DFT results

Pd₂SbHg (Fm3̄m, #225), neutral antisite palladium on the mercury sublattice (Pd_Hg), 32-atom cell; DFT (PBEsol) (remark: doubtful); N(E) within ~0.4 eV of EF: 0.369 states/eV per atom
LaFeNi₄ (P6̄m2, #187), cobalt dopant on a nickel site (Co_Ni) (6-fold site), 12.5% Co; DFT (PBEsol); N(E) within ~0.4 eV of EF: 1.163 states/eV per atom; spin polarization near the Fermi level: -56.05 %; total magnetic moment per cell: 8.599 μ_B; largest on-site spin moment: 2.539 μ_B
Hf₃InN₄ (Pm3̄m, #221); DFT (PBE) (remark: doubtful); N(E) within ~0.4 eV of EF: 0.345 states/eV per atom
rock-salt LaSe (Fm-3m), neutral Se vacancy, 32-atom cell; rev-vdW-DF2; N(E) within ~0.4 eV of EF: 0.537 states/eV per atom
ZrTi₂N₃ (P3̄m1, #164); DFT (PBEsol); N(E) within ~0.4 eV of EF: 0.372 states/eV per atom
AgPt (P4/mmm, #123); DFT (PBE) (remark: doubtful); N(E) within ~0.4 eV of EF: 0.666 states/eV per atom
CaMnSi (P4/nmm, #129), aluminum dopant on a silicon site (Al_Si), 12.5% Al; rVV10; N(E) within ~0.4 eV of EF: 0.770 states/eV per atom; spin polarization near the Fermi level: -15.18 %; total magnetic moment per cell: 13.6 μ_B; largest on-site spin moment: 1.998 μ_B
TaMoSSe3 (P3m1); DFT (r2SCAN); N(E) within ~0.4 eV of EF: 0.336 states/eV per atom
C15 ZrV₂; SCAN; N(E) within ~0.4 eV of EF: 1.775 states/eV per atom
Cu₂MnGaTe₄ (I4̄, #82); DFT (PBE); N(E) within ~0.4 eV of EF: 0.302 states/eV per atom; spin polarization near the Fermi level: 73.11 %; largest on-site spin moment: 3.817 μ_B
RuIr (P4/mmm, #123), neutral antisite iridium on the ruthenium sublattice (Ir_Ru), 32-atom cell; DFT (PBEsol); N(E) within ~0.4 eV of EF: 0.901 states/eV per atom
ordered Zr₀.₅Ti₀.₅GeSi (C2, #5), aluminum dopant on a silicon site (Al_Si) (10-fold site), 25% Al; DFT (LDA); N(E) within ~0.4 eV of EF: 0.439 states/eV per atom
HfTiN2 (P4/mmm), neutral N vacancy (next to 4 Hf and 2 Ti), 32-atom cell; DFT (PBE); N(E) within ~0.4 eV of EF: 0.437 states/eV per atom
Zr₃CN (R3c, #161), fluorine dopant on a carbon site (F_C), 1 in 6; DFT (r2SCAN); N(E) within ~0.4 eV of EF: 0.533 states/eV per atom
Ge₂Si₃C₃Sn₂ (Cm, #8); DFT (PBEsol); N(E) within ~0.4 eV of EF: 0.099 states/eV per atom
molybdenum mononitride (MoN) (P3m1, #156), neutral nitrogen self-interstitial (Nᵢ), 36-atom cell; DFT (PBEsol); N(E) within ~0.4 eV of EF: 0.504 states/eV per atom
B2 NiGa (Pm3̄m, #221), lead dopant on a gallium site (Pb_Ga), 1 in 16; vdW-DF-cx; N(E) within ~0.4 eV of EF: 0.490 states/eV per atom
Sc₃B₅As₄P₄ (Pm, #6); DFT (PBE); N(E) within ~0.4 eV of EF: 0.306 states/eV per atom
Fe₇Ni (Cmmm, #65), neutral antisite iron on the nickel sublattice (Fe_Ni), 32-atom cell; DFT (r2SCAN); N(E) within ~0.4 eV of EF: 0.531 states/eV per atom; spin polarization near the Fermi level: -40.98 %; total magnetic moment per cell: 78.25 μ_B; largest on-site spin moment: 2.828 μ_B
ordered Zr₀.₂₅Ti₀.₇₅N (Pm3̄m, #221); optB88-vdW; N(E) within ~0.4 eV of EF: 0.443 states/eV per atom
Co₃NiSi₈ (I4/mmm, #139), neutral carbon interstitial (Cᵢ), 24-atom cell; DFT (PBE); N(E) within ~0.4 eV of EF: 0.196 states/eV per atom
tungsten digermanide (WGe₂) (I4/mmm, #139), aluminum dopant on a germanium site (Al_Ge), 1 in 18; DFT (r2SCAN); N(E) within ~0.4 eV of EF: 0.241 states/eV per atom
HfZr₄Ti₂N₇ (Cm, #8); DFT (r2SCAN); N(E) within ~0.4 eV of EF: 0.358 states/eV per atom
LaNbInC (P6₃mc, #186), aluminum dopant on an indium site (Al_In), 12.5% Al; revPBE; N(E) within ~0.4 eV of EF: 0.656 states/eV per atom